First-principles data

Calculations on non-crystalline Ge45Se37Sb18 with r2SCAN+rVV10 (remark: a learned potential made the glass; this method failed its lab check; its conductivities tend to be low) yield a κ_AF(100 K) of 0.174 W m-1 K-1, a κ_AF(150 K) of 0.186 W m-1 K-1, a κ_AF(200 K) of 0.190 W m-1 K-1, a κ_AF(250 K) of 0.193 W m-1 K-1, a κ_AF(400 K) of 0.195 W m-1 K-1 and a κ_AF(500 K) of 0.196 W m-1 K-1.
With r2SCAN+rVV10, we obtain for non-crystalline Se62Sb38 (remark: a learned potential made the glass; this method failed its lab check; its conductivities tend to be low) a κ_AF(600 K) of 0.183 W m-1 K-1.
With r2SCAN+rVV10, we obtain for non-crystalline Si0.74Al0.26O0.99N0.58 (remark: a learned potential made the glass; this method failed its lab check; its conductivities tend to be low) a κ_AF(100 K) of 0.468 W m-1 K-1, a κ_AF(150 K) of 0.726 W m-1 K-1, a κ_AF(200 K) of 0.920 W m-1 K-1, a κ_AF(250 K) of 1.06 W m-1 K-1, a κ_AF(400 K) of 1.32 W m-1 K-1 and a κ_AF(500 K) of 1.41 W m-1 K-1.
With r2SCAN+rVV10, we obtain for non-crystalline In2O3-GeO2 (molar ratio 90.5:9.5) (remark: a learned potential made the glass; this method failed its lab check; its conductivities tend to be low) a κ_AF(600 K) of 0.890 W m-1 K-1.
With r2SCAN+rVV10, we obtain for amorphous As32Ge31Te37 (remark: a learned potential made the glass; this method failed its lab check; its conductivities tend to be low) a κ_AF(600 K) of 0.148 W m-1 K-1.
Calculations on non-crystalline Se88In12 with r2SCAN+rVV10 (remark: a learned potential made the glass; this method failed its lab check; its conductivities tend to be low) yield a κ_AF(100 K) of 0.125 W m-1 K-1, a κ_AF(150 K) of 0.131 W m-1 K-1, a κ_AF(200 K) of 0.133 W m-1 K-1, a κ_AF(250 K) of 0.134 W m-1 K-1, a κ_AF(400 K) of 0.135 W m-1 K-1 and a κ_AF(500 K) of 0.136 W m-1 K-1.
Calculations on non-crystalline Al2O3-GeO2-SiO2-B2O3 (molar ratio 56.1:22.8:14.6:6.5) with r2SCAN+rVV10 (remark: a learned potential made the glass; this method failed its lab check; its conductivities tend to be low) yield a κ_AF(600 K) of 1.40 W m-1 K-1.
With r2SCAN+rVV10, we obtain for non-crystalline SiO2-TiO2-Nb2O5 (molar ratio 43.8:37.9:18.3) (remark: a learned potential made the glass; this method failed its lab check; its conductivities tend to be low) a κ_AF(600 K) of 1.01 W m-1 K-1.
Calculations on amorphous Al60Si23Ta17 oxide with r2SCAN+rVV10 (remark: a learned potential made the glass; this method failed its lab check; its conductivities tend to be low) yield a κ_AF(600 K) of 1.14 W m-1 K-1.
With r2SCAN+rVV10, we obtain for non-crystalline Hf0.83Al0.17O1.77N0.09 (remark: a learned potential made the glass; this method failed its lab check; its conductivities tend to be low) a κ_AF(100 K) of 0.400 W m-1 K-1, a κ_AF(150 K) of 0.560 W m-1 K-1, a κ_AF(200 K) of 0.685 W m-1 K-1, a κ_AF(250 K) of 0.779 W m-1 K-1, a κ_AF(400 K) of 0.934 W m-1 K-1 and a κ_AF(500 K) of 0.983 W m-1 K-1.
With r2SCAN+rVV10, we obtain for amorphous Si30Te70 oxide (remark: a learned potential made the glass; this method failed its lab check; its conductivities tend to be low) a κ_AF(100 K) of 0.312 W m-1 K-1, a κ_AF(150 K) of 0.401 W m-1 K-1, a κ_AF(200 K) of 0.460 W m-1 K-1, a κ_AF(250 K) of 0.503 W m-1 K-1, a κ_AF(400 K) of 0.575 W m-1 K-1 and a κ_AF(500 K) of 0.599 W m-1 K-1.
Calculations on non-crystalline S58As27In15 with r2SCAN+rVV10 (remark: a learned potential made the glass; this method failed its lab check; its conductivities tend to be low) yield a κ_AF(600 K) of 0.223 W m-1 K-1.
Calculations on amorphous Al oxynitride with 39% N with r2SCAN+rVV10 (remark: a learned potential made the glass; this method failed its lab check; its conductivities tend to be low) yield a κ_AF(100 K) of 0.567 W m-1 K-1, a κ_AF(150 K) of 0.918 W m-1 K-1, a κ_AF(200 K) of 1.19 W m-1 K-1, a κ_AF(250 K) of 1.38 W m-1 K-1, a κ_AF(400 K) of 1.72 W m-1 K-1 and a κ_AF(500 K) of 1.82 W m-1 K-1.
Calculations on non-crystalline Se44Ge25Sb17As14 with r2SCAN+rVV10 (remark: a learned potential made the glass; this method failed its lab check; its conductivities tend to be low) yield a κ_AF(600 K) of 0.172 W m-1 K-1.
Calculations on non-crystalline Si0.31C0.43H0.26 (density 1.889 g/cm³) with r2SCAN+rVV10 (remark: a learned potential made the glass; this method failed its lab check; its conductivities tend to be low) yield a κ_AF(600 K) of 0.856 W m-1 K-1.
With r2SCAN+rVV10, we obtain for non-crystalline ZnO-Al2O3-In2O3-Ga2O3 (molar ratio 47.3:22.9:19.8:9.9) (remark: a learned potential made the glass; this method failed its lab check; its conductivities tend to be low) a κ_AF(600 K) of 0.919 W m-1 K-1.
Calculations on amorphous Ge49Se51 with r2SCAN+rVV10 (remark: a learned potential made the glass; this method failed its lab check; its conductivities tend to be low) yield a κ_AF(600 K) of 0.204 W m-1 K-1.
Calculations on non-crystalline SnO2-In2O3-SiO2 (molar ratio 86:7.5:6.5) with r2SCAN+rVV10 (remark: a learned potential made the glass; this method failed its lab check; its conductivities tend to be low) yield a κ_AF(100 K) of 0.421 W m-1 K-1, a κ_AF(150 K) of 0.557 W m-1 K-1, a κ_AF(200 K) of 0.651 W m-1 K-1, a κ_AF(250 K) of 0.717 W m-1 K-1, a κ_AF(400 K) of 0.820 W m-1 K-1 and a κ_AF(500 K) of 0.852 W m-1 K-1.
Calculations on non-crystalline Ge34Te30Ga20Se16 with r2SCAN+rVV10 (remark: a learned potential made the glass; this method failed its lab check; its conductivities tend to be low) yield a κ_AF(100 K) of 0.168 W m-1 K-1, a κ_AF(150 K) of 0.179 W m-1 K-1, a κ_AF(200 K) of 0.184 W m-1 K-1, a κ_AF(250 K) of 0.186 W m-1 K-1, a κ_AF(400 K) of 0.189 W m-1 K-1 and a κ_AF(500 K) of 0.189 W m-1 K-1.
With r2SCAN+rVV10, we obtain for amorphous Sn62Zn24Hf14 oxide (remark: a learned potential made the glass; this method failed its lab check; its conductivities tend to be low) a κ_AF(100 K) of 0.433 W m-1 K-1, a κ_AF(150 K) of 0.579 W m-1 K-1, a κ_AF(200 K) of 0.683 W m-1 K-1, a κ_AF(250 K) of 0.756 W m-1 K-1, a κ_AF(400 K) of 0.871 W m-1 K-1 and a κ_AF(500 K) of 0.906 W m-1 K-1.
Calculations on non-crystalline Se54Te25Si15Ge6 with r2SCAN+rVV10 (remark: a learned potential made the glass; this method failed its lab check; its conductivities tend to be low) yield a κ_AF(100 K) of 0.112 W m-1 K-1, a κ_AF(150 K) of 0.117 W m-1 K-1, a κ_AF(200 K) of 0.119 W m-1 K-1, a κ_AF(250 K) of 0.121 W m-1 K-1, a κ_AF(400 K) of 0.122 W m-1 K-1 and a κ_AF(500 K) of 0.123 W m-1 K-1.
Calculations on non-crystalline Al0.58Si0.35Ba0.07O0.82N0.55 with r2SCAN+rVV10 (remark: a learned potential made the glass; this method failed its lab check; its conductivities tend to be low) yield a κ_AF(600 K) of 1.43 W m-1 K-1.
With r2SCAN+rVV10, we obtain for non-crystalline TiO2-Al2O3-HfO2 (molar ratio 47.9:19.8:32.3) (remark: a learned potential made the glass; this method failed its lab check; its conductivities tend to be low) a κ_AF(600 K) of 1.25 W m-1 K-1.
Calculations on non-crystalline SiO2-K2O (molar ratio 82.4:17.6) with r2SCAN+rVV10 (remark: a learned potential made the glass; the cells have voids; this method failed its lab check; its conductivities tend to be low) yield a κ_AF(600 K) of 0.748 W m-1 K-1.
With r2SCAN+rVV10, we obtain for non-crystalline Al2O3-Nb2O5-TeO2 (molar ratio 25.2:7.3:67.5) (remark: a learned potential made the glass; this method failed its lab check; its conductivities tend to be low) a κ_AF(100 K) of 0.324 W m-1 K-1, a κ_AF(150 K) of 0.440 W m-1 K-1, a κ_AF(200 K) of 0.523 W m-1 K-1, a κ_AF(250 K) of 0.583 W m-1 K-1, a κ_AF(400 K) of 0.684 W m-1 K-1 and a κ_AF(500 K) of 0.717 W m-1 K-1.
With r2SCAN+rVV10, we obtain for non-crystalline Y2O3-ZrO2-HfO2 (molar ratio 32.5:39.7:27.8) (remark: a learned potential made the glass; this method failed its lab check; its conductivities tend to be low) a κ_AF(600 K) of 1.04 W m-1 K-1.
With r2SCAN+rVV10, we obtain for non-crystalline Sn0.8Zn0.2O1.8 (remark: a learned potential made the glass; this method failed its lab check; its conductivities tend to be low) a κ_AF(600 K) of 0.936 W m-1 K-1.
With r2SCAN+rVV10, we obtain for non-crystalline TiO2-Bi2O3-WO3 (molar ratio 89.5:5.3:5.3) (remark: a learned potential made the glass; this method failed its lab check; its conductivities tend to be low) a κ_AF(600 K) of 1.27 W m-1 K-1.
With r2SCAN+rVV10, we obtain for melt-quenched amorphous Si-Zr-Ca-O-N (cation ratio Si:Zr:Ca = 73:20:7, N/(N+O) = 0.42) (remark: a learned potential made the glass; this method failed its lab check; its conductivities tend to be low) a κ_AF(600 K) of 1.07 W m-1 K-1.
With r2SCAN+rVV10, we obtain for non-crystalline Se34As27Ge21Si18 (remark: a learned potential made the glass; this method failed its lab check; its conductivities tend to be low) a κ_AF(600 K) of 0.191 W m-1 K-1.
Calculations on non-crystalline Se55S19Ge15As11 with r2SCAN+rVV10 (remark: a learned potential made the glass; this method failed its lab check; its conductivities tend to be low) yield a κ_AF(100 K) of 0.119 W m-1 K-1, a κ_AF(150 K) of 0.126 W m-1 K-1, a κ_AF(200 K) of 0.129 W m-1 K-1, a κ_AF(250 K) of 0.130 W m-1 K-1, a κ_AF(400 K) of 0.132 W m-1 K-1 and a κ_AF(500 K) of 0.133 W m-1 K-1.
With r2SCAN+rVV10, we obtain for amorphous Ge25Si8S34Se33 (remark: a learned potential made the glass; this method failed its lab check; its conductivities tend to be low) a κ_AF(100 K) of 0.147 W m-1 K-1, a κ_AF(150 K) of 0.160 W m-1 K-1, a κ_AF(200 K) of 0.166 W m-1 K-1, a κ_AF(250 K) of 0.170 W m-1 K-1, a κ_AF(400 K) of 0.175 W m-1 K-1 and a κ_AF(500 K) of 0.176 W m-1 K-1.